1. diamond (C), C-H pair (Cᵢ–Hᵢ), net spin moment: 1 μB for charge 0, 0 μB for charge -1: DD-r2SCAN mass-weighted displacement ΔQ between the charge states (0/-1) 0.25 amu^½ Å, largest displacement of an atom between the charge states (0/-1) 0.02 Å
2. beta-Si₃N₄ (No. 176), Si-site Tc (TcSi), net spin moment: 0 μB for charge -1, 1 μB for charge -2: r²SCAN mass-weighted displacement ΔQ between the charge states (-1/-2) 2.40 amu^½ Å, largest displacement of an atom between the charge states (-1/-2) 0.23 Å
3. 4H-SiC, C-O pair (Cᵢ–Oᵢ), net spin moment: 0 μB for charge +2, 1 μB for charge +1: DD-r2SCAN mass-weighted displacement ΔQ between the charge states (+2/+1) 0.73 amu^½ Å, largest displacement of an atom between the charge states (+2/+1) 0.08 Å
4. beta-Ga2O3 (C2/m), Hf on Ga's site next to a vacancy of Ga, on the Ga site with 4 O neighbours at a mean 1.84 Å and the Ga site with 4 O neighbours at a mean 1.84 Å, net spin 2 μB at charge 0 and 1 μB at charge -1: HSE (remark: it has rearranged away from the named sites; one charge is never the lowest (negative U)) mass-weighted displacement ΔQ between the charge states (0/-1) 2.72 amu^½ Å, largest displacement of an atom between the charge states (0/-1) 0.21 Å
5. wurtzite GaN (P63mc), Mn on Ga's site next to S on N's site, net spin 3 μB at charge +2 and 4 μB at charge +1: r²SCAN (remark: the pair isn't bound at some charges) mass-weighted displacement ΔQ between the charge states (+2/+1) 1.49 amu^½ Å, largest displacement of an atom between the charge states (+2/+1) 0.14 Å
6. O vacancy close to the interface between SiO₂ and 4H-SiC(11̄00), layer: amorphous SiO₂, distance from interface 1: 4.4 Å, bonded atoms: 2 Si: HSE (remark: one site in one model; a metastable level; this method missed its lab check; includes rebonding) mass-weighted displacement ΔQ between the charge states (+1/0) 11.6 amu^½ Å
7. monoclinic ZrO₂, Zr-site Ni (NiZr), spin-polarized, total moment 2 μB at charge state +2 and 1 μB at charge state +1, not the lowest-energy structure but a metastable one at charge state +1: HISS (remark: the same atoms are lower as another defect) mass-weighted displacement ΔQ between the charge states (+2/+1) 2.58 amu^½ Å, largest displacement of an atom between the charge states (+2/+1) 0.14 Å
8. aluminum nitride (AlN), Al-site Ti (TiAl), net spin moment: 0 μB for charge +1, 1 μB for charge 0: DD-r2SCAN mass-weighted displacement ΔQ between the charge states (+1/0) 1.04 amu^½ Å, largest displacement of an atom between the charge states (+1/0) 0.10 Å
9. monoclinic HfO₂ (No. 14), S-H pair (S(O)–Hᵢ), O site with 3 Hf ligands, mean bond length 2.08 Å, net spin moment 1 μB when the charge is +2 and 0 μB when it is +1: HISS (remark: it has rearranged away from the named sites; one charge is never the lowest (negative U)) mass-weighted displacement ΔQ between the charge states (+2/+1) 2.97 amu^½ Å, largest displacement of an atom between the charge states (+2/+1) 0.29 Å
10. hafnium zirconium oxide (HfZrO₄) (No. 7), W-H pair (W(Hf)–Hᵢ), spin-polarized, total moment 2 μB at charge state -1 and 1 μB at charge state -2, not the lowest-energy structure but a metastable one at charge state -1: DD-r2SCAN mass-weighted displacement ΔQ between the charge states (-1/-2) 4.41 amu^½ Å, largest displacement of an atom between the charge states (-1/-2) 0.50 Å
11. A-type La₂O₃, La-site Hf (HfLa), spin-polarized, total moment 0 μB at charge state +1 and 1 μB at charge state 0, not the lowest-energy structure but a metastable one at charge state +1: HISS (remark: a lower state was found; one charge is never the lowest (negative U)) mass-weighted displacement ΔQ between the charge states (+1/0) 2.87 amu^½ Å, largest displacement of an atom between the charge states (+1/0) 0.11 Å
12. alpha-Al2O3 (R-3c), Re on Al's site, net spin 3 μB at charge +1 and 2 μB at charge 0: HSE mass-weighted displacement ΔQ between the charge states (+1/0) 0.97 amu^½ Å, largest displacement of an atom between the charge states (+1/0) 0.08 Å
13. 2H-WSe₂, vacancy on the Se sublattice (VSe), net spin moment: 0 μB for charge 0, 1 μB for charge -1: HSE mass-weighted displacement ΔQ between the charge states (0/-1) 2.26 amu^½ Å, largest displacement of an atom between the charge states (0/-1) 0.09 Å
14. gallium arsenide (GaAs), C-vacancy pair (CAs–VAs), spin-polarized, total moment 0 μB at charge state 0 and 1 μB at charge state -1, not the lowest-energy structure but a metastable one at charge state 0: HISS (remark: one charge is never the lowest (negative U)) mass-weighted displacement ΔQ between the charge states (0/-1) 4.90 amu^½ Å, largest displacement of an atom between the charge states (0/-1) 0.54 Å
15. α-quartz SiO₂ (No. 154), Al-vacancy pair (AlSi–VO), spin-polarized, total moment 0 μB at charge state +1 and 1 μB at charge state 0, not the lowest-energy structure but a metastable one at charge state +1: DD-r2SCAN (remark: it has rearranged away from the named sites; one charge is never the lowest (negative U)) mass-weighted displacement ΔQ between the charge states (+1/0) 9.72 amu^½ Å, largest displacement of an atom between the charge states (+1/0) 1.18 Å
16. N_O point defect close to the interface of amorphous HfO₂ on amorphous InGa₃Zn₂O₈, layer: amorphous HfO₂, distance from interface 1: 5.5 Å, bonded atoms: 4 Hf: HSE (remark: one site in one model; a metastable level; includes a wider rearrangement of the stack; not converged with the cell's size; this method missed its lab check; includes rebonding) mass-weighted displacement ΔQ between the charge states (+4/+3) 13.1 amu^½ Å